Calculated properties

Within PBEsol, AgBS2 (I-42d) is found to have an εs of 9.9.
Within MACE-MPA-0 (machine-learned potential), Al6Co5 (Immm) is found to have a bulk modulus B of 166 GPa.
Within OFR2, the (001) surface of TaV2Si6 (C222) (19.2 Å film) (remark: doubtful: it includes the strain energy of another functional's geometry) is found to have a surface energy per unit area of 2.28 J/m^2.
Within HSE06, Sn_P (site 1 of 2) in alpha-phosphorus(V) nitride (C2/c) (substituted fraction x = 1/12) is found to have a computed largest gap near EF of 4.143 eV, a computed gap between the highest occupied and lowest unoccupied levels of 0.461 eV, a total magnetic moment per cell of 1 μB and a maximum local spin moment of 0.260 μB. Experiment gives P3N5 (amorphous) an optical gap of 5.1 eV (film, approximate value).
Within MVS, calcium pyrovanadate (C2/m) (remark: doubtful) is found to have a reciprocal of the direction-averaged inverse hole effective mass of 3.190 m_e.
A (0001) film of aluminium (~14 Å thick, outermost Al replaced by Ag) was studied in rMS-RPBEl, where its work function Φ equals 4.36 eV.
Sr_Ba (4-fold site) in Ba5As2 (C2/c) (5% Sr doping) was studied in r²SCAN+D3(BJ), where its DOS within ~0.4 eV of EF equals 0.830 states/eV per atom.
Within r²SCAN50, Sn4S6SeTe (R3m) is found to have a computed band-gap energy of 2.93 eV.
ZnLaSi (110) (I41md) (6.0 Å thin film) was studied in PBEsol, where its DOS within ~0.2 eV of EF equals 0.656 states/eV per atom.
Within HSE12, Zn2PbSrO2S2 (P3m1) is found to have a computed direct band gap of 3.711 eV.
Zr2Ir2SiGe (Pmn21) was studied in r²SCAN, where its formation energy from the elements equals -1.09 eV per atom.
CdBe4Te5 (100) (I-4m2) (4.1 Å thin film) was studied in PBEsol, where its surface energy per unit area equals 0.35 J/m^2.
Within HSE06, NiCu4Al5 (P4/mmm) is found to have a DOS within ~0.2 eV of EF of 0.159 states/eV per atom.
AlGaBAs2P (C2) was studied in PET-OMAD-S (machine-learned potential), where its formation energy from the elements equals -0.15 eV per atom.
Ga3IrLa (100) (I4mm) (4.3 Å thin film) was studied in PBEsol (remark: doubtful), where its DOS within ~0.2 eV of EF equals 0.986 states/eV per atom.
Within HSE06, YC3O6H3 (R3m) is found to have a computed largest gap near EF of 5.906 eV and a computed gap between the highest occupied and lowest unoccupied levels of 5.906 eV.
Within PBEsol+SOC, Pb_Mg in Mg4As3 (I-43d) (substituted fraction x = 1/16) is found to have a DOS within ~0.4 eV of EF of 0.477 states/eV per atom.
Sc2C3N6 (C2/m) was studied in M06-2X, where its computed largest gap near EF equals 5.269 eV and its computed gap between the highest occupied and lowest unoccupied levels equals 5.269 eV.
ZnNi2Y (001) (Pmma) (13.0 Å thin film) was studied in r²SCAN, where its DOS within ~0.2 eV of EF equals 0.609 states/eV per atom.
Neutral In_Y in InSc2YN4 (P2/m) (supercell size: 32 atoms) was studied in GW (G₀W₀@r²SCAN), where its computed largest gap near EF equals 1.863 eV and its computed gap between the highest occupied and lowest unoccupied levels equals 1.863 eV.
Be2CaN2 (100) (I4/mcm) (8.3 Å thin film) was studied in TASK, where its ionization potential equals 4.90 eV.
Within PBEsol, NbIr8 (I4/mmm) is found to have a minimum optical phonon frequency ω_min at the Γ point (imaginary modes negative) of 111.1 cm-1.
Within HSE06, I_Te (site 1 of 2) in mitrofanovite Pt3Te4 (R-3m) (substituted fraction x = 1/16) is found to have a DOS within ~0.4 eV of EF of 0.280 states/eV per atom.
Within vdW-DF2, Sn2Pb8S5Te5 (P1) is found to have a computed largest gap near EF of 0.572 eV and a computed gap between the highest occupied and lowest unoccupied levels of 0.572 eV.
Within N12, Cu_Ni in Zn3Ni2Ca (P6/mmm) (substituted fraction x = 1/12) is found to have a DOS within ~0.4 eV of EF of 0.467 states/eV per atom.
Within HSE06, Cu6Pd11AgY18 (P31m) is found to have a DOS within ~0.4 eV of EF of 0.549 states/eV per atom.
Ni3CoFe (100) (I4mm) (4.9 Å thin film) was studied in r²SCAN, where its work function Φ equals 4.38 eV.
Within PBEsol, Sc2YLaO6 (Pmn21) (remark: without LO-TO splitting) is found to have a highest phonon wavenumber at q = 0 (without LO–TO splitting) of 659 cm-1.
BiTi2Sb (P21) was studied in HSE06, where its DOS within ~0.4 eV of EF equals 0.452 states/eV per atom and its mixing energy relative to TiBi and TiSb in the P213 structure equals 6.889 meV per atom.
Zr2ScN3 (P-3m1) was studied in SevenNet-0 (machine-learned potential), where its stiffness matrix element C44 equals 122.6 GPa, its isotropic Poisson ratio (VRH) equals 0.311, its longitudinal wave speed cL in a polycrystal equals 7.896 km/s, its aggregate shear-wave velocity VS equals 4.133 km/s and its Debye temperature from elastic constants equals 601.2 K.
Ir3Ge (I4/mcm) was studied in MS0, where its DOS within ~0.4 eV of EF equals 0.595 states/eV per atom.
Within HSE06, N_O (next to 2 Al, 1 Mg and 1 Zn) in Al4ZnMgO8 (R3m) (substituted fraction x = 1/16) is found to have a computed gap between the highest occupied and lowest unoccupied levels of 2.134 eV, a total magnetic moment per cell of 1 μB and a maximum local spin moment of 0.491 μB.